Computed values

When the (010) surface of fergusonite YNbO4 (C2/c) (5.5 Å film) is calculated with PET-OMat-S (machine-learned potential), the surface energy γ is 1.01 J m-2.
When SnTaTe$_4$ (P2/m) is calculated with PBEsol (remark: doubtful: it includes the strain energy of another functional's geometry), the E$_f$ is -0.21 eV/atom.
We ran r2SCAN+rVV10 on a sheet of 3R-MoSe2 (R3m) (5 layers) (remark: doubtful) and found that its ionization potential is 5.20 eV.
When the (11-20) surface of Na2TaNbO6 (R-3) (5.5 Å film) is calculated with PBE, the ionization potential is 6.02 eV.
We ran PBE on Mg2Zn3CdSSe5 (P3m1) and found that its reciprocal of the direction-averaged inverse hole effective mass is 0.443 m_e and its ΔH$_{mix}$ relative to Mg$_2$Zn$_4$SSe$_5$ (P3m1) and Mg$_2$Cd$_4$SSe$_5$ (P3m1) is 13.25 meV atom⁻¹.
We ran r2SCAN+D3(BJ) on a sheet of ordered In$_{0.5}$Ga$_{0.5}$Se (P3m1) (1-layer) and found that its nearest-neighbor distance averaged over all atoms is 2.556 angstrom, its thickness excluding van der Waals radii is 5.074 angstrom and its cell parameter a is 3.876 angstrom.
When a sheet of red mercury diiodide (3L) is calculated with PBE+D3(BJ), the ionization potential is 5.95 eV.
When the (001) surface of OsSbS (P21/c) (8.7 Å film) is calculated with PBEsol, the surface energy γ is 1.41 J m-2.
When a neutral Ta antisite on the Co site (TaCo) (site 1 of 2) in Ni$_3$Co$_3$MoTa (Amm2) (32-atom simulation cell) is calculated with r2SCAN, the density of electronic states g(E) within roughly 0.4 eV on either side of the Fermi level is 0.771 states/eV per atom.
We ran RPBE on a neutral Te antisite on the Ge site (TeGe) in a sheet of gallium germanium telluride (GaGeTe) (24-site supercell, all Δμ = 0 relative to the elemental phases) (remark: doubtful: it includes the strain energy of another functional's geometry) and found that its defect formation energy is 1.41 eV.
When a neutral vacant N site (VN) in alpha-trilithium nitride (32-atom simulation cell) is calculated with PBEsol (remark: doubtful), the total spin moment per cell is 0.265 Bohr magnetons and the maximum spin magnetic moment on a single atom is 0.011 Bohr magnetons.
We ran SevenNet-l3i5 (machine-learned potential) on corundum-type In2O3 (R-3c) and found that its second-order elastic constant C$_{44}$ is 54.58 GPa, its ν (Hill average) is 0.330, its longitudinal sound velocity v$_l$ (polycrystalline) is 5.724 km/s, its polycrystalline shear wave velocity is 2.883 km/s and its elastic Debye temperature θ$_D$ is 406.5 K.
We ran PBEsol on the (0 0 1) surface plane of FeB-type PtY (11.0 Å thick film) and found that its work function Φ is 3.32 eV.
We ran PBE+D3(BJ) on a neutral Mo antisite on the vanadium site ($\mathrm{Mo_{V}}$) in VMoS$_2$Se$_2$ (P$\bar{6}$m2) (24-atom simulation cell) and found that its total spin moment per cell is 0.002 Bohr magnetons and its maximum spin magnetic moment on a single atom is 0.001 Bohr magnetons.
We ran revTPSS on the (110) surface of diamond cubic Si (Fd-3m) (3.8 Å film, hydrogen-capped) and found that its electron affinity χ is 2.97 eV.
We ran PBEsol on the (1 0 0) surface plane of yttrium vanadate (YVO$_4$) (I4$_1$/amd) (7.1 Å thick film) and found that its surface energy γ is 0.56 J m-2.